{"formula": "Al₃As₆BGa₂", "sg": "P3m1", "case": "+2.25% shear strain between [11-20] and [1-100]", "xc": "r2SCAN", "theoretical band-gap energy [eV]": 0.21}
{"formula": "cadmium thioaluminate", "sg": "Fd-3m", "case": "on the lattice of ZnAl2S4", "xc": "PBEsol", "theoretical band-gap energy [eV]": 2.50, "experiment": "unstrained CdAl2S4 (tetragonal, I-4): band gap = 4.2 eV (approximate)"}
{"formula": "zinc gallium selenide", "case": "2D sheet", "xc": "HSE06", "theoretical band-gap energy [eV]": 1.46}
{"formula": "NbO₅Ta", "sg": "Pmn2₁", "case": "-1.5% biaxial strain in the (010) plane", "xc": "PBE", "theoretical band-gap energy [eV]": 2.24}
{"formula": "Au₂S₃Si", "sg": "Cc", "xc": "SCAN", "theoretical band-gap energy [eV]": 1.67}
{"formula": "HfZrNi2Si4", "sg": "Pm", "case": "+0.75% biaxial strain in the (001) plane", "xc": "PBEsol", "theoretical band-gap energy [eV]": 0.00}
{"formula": "TaWMo2C4", "sg": "P-6m2", "case": "+3% uniaxial strain along [1-100]", "xc": "AM05", "theoretical band-gap energy [eV]": 0.00}
{"formula": "CdO₂Sn", "sg": "P4mm", "case": "at 2 GPa", "xc": "HSE06@PBE", "theoretical band-gap energy [eV]": 0.85}
{"formula": "Ni₂Pt", "sg": "C2/m", "xc": "LDA", "theoretical band-gap energy [eV]": 0.00}
{"formula": "C₅MoTa₂W₂", "sg": "C2", "case": "at 8 GPa", "xc": "PBE", "theoretical band-gap energy [eV]": 0.00}
{"formula": "Zn2PbSn", "sg": "Pm", "xc": "PBE", "theoretical band-gap energy [eV]": 0.00}
{"formula": "Ca₂FeNbO₆", "sg": "P4/mmm", "xc": "PBEsol", "theoretical band-gap energy [eV]": 0.00}
{"formula": "HfN₄Nb₂Ta", "sg": "P2/m", "case": "at 7.5 GPa", "xc": "revTPSS", "theoretical band-gap energy [eV]": 0.00}
{"formula": "Ca₂O₆SnTi", "sg": "Fm-3m", "xc": "HSE06", "theoretical band-gap energy [eV]": 4.88}
{"formula": "germanium(IV) sulfide", "sg": "Ibam", "xc": "r2SCAN+D3(BJ)", "theoretical band-gap energy [eV]": 2.22, "experiment": "GeS2 (amorphous): optical gap = 3.15 eV"}
{"formula": "zinc(II) oxide", "sg": "P4₂/mmc", "xc": "r2SCAN", "theoretical band-gap energy [eV]": 0.00, "experiment": "ZnO (phase not stated): band gap = 3.2 eV (near room temperature)"}
{"formula": "AlGa₂InO₆", "sg": "R3", "case": "-1.2% biaxial strain in the (0001) plane", "xc": "revTPSS", "theoretical band-gap energy [eV]": 2.85}
{"formula": "niobium dioxide", "case": "2D sheet, +0.5% biaxial strain in its plane", "xc": "PBE", "theoretical band-gap energy [eV]": 0.00}
{"formula": "Ca₂F₂Fe₂OS₂", "sg": "I4/mmm", "xc": "PBEsol", "theoretical band-gap energy [eV]": 0.00}
{"formula": "MoN₄VZr₂", "sg": "P4mm", "case": "on the lattice of HfZr2VN4", "xc": "PBE", "theoretical band-gap energy [eV]": 0.00}
{"formula": "Mn2FePd9", "sg": "P4/mmm", "case": "on the lattice of Mn2FeNi9", "xc": "WC", "theoretical band-gap energy [eV]": 0.00}
{"formula": "Au₃Se₂", "sg": "P-42₁m", "xc": "PBEsol", "theoretical band-gap energy [eV]": 0.00}
{"formula": "ScInAl2N4", "sg": "P3m1", "case": "at 4.5 GPa", "xc": "WC", "theoretical band-gap energy [eV]": 1.63}
{"formula": "cuprite-type argentous oxide", "sg": "Pn-3m", "xc": "HSE06@PBE", "theoretical band-gap energy [eV]": 1.21, "experiment": "band gap = 1.2 eV"}